compound & symmetry & theory & result \\
\hline
KH3PO4Cl & P3 & r2SCAN+rVV10 & density ρ 2.29 g/cm^3; energy relative to competing phases 25 meV/atom; cohesive energy per atom 4.16 eV/atom \\
Cs2KMoF6 & Fm-3m & r2SCAN+U & V/N 19.6 Å³/atom \\
K2MgH4 & I4/mmm & DD-RSH-CAM & calculated bandgap difference (lowest direct − fundamental, DD-RSH-CAM) 0.40 eV \\
KCaPd2H6 & Fm-3m & GGA-PBEsol & density ρ 4.86 g/cm^3; N(EF) 0.15 per eV per atom \\
In2AsP & P-4m2 & r²SCAN & magnetization M 0.00 μB/atom \\
LiNbIrSn & F-43m & r²SCAN & V/N 16.1 Å³/atom \\
BeAl2C2 & R-3m & r²SCAN & incompressibility 177 GPa \\
Li2S2 & Pnnm & r²SCAN & V/N 18.6 Å³/atom \\